First-principles data

| Formula | Symmetry | Method | Result |
|---|---|---|---|
| NaTl2BiF6 | Fm-3m | r²SCAN | density 6.99 g/cm³; energy above competing phases 45 meV/atom; cohesive energy 3.65 eV/atom |
| Na$_{2}$ZnI$_{4}$ | #121 | r2SCAN+rVV10 | density 3.47 g/cm³; cohesive energy 2.44 eV/atom |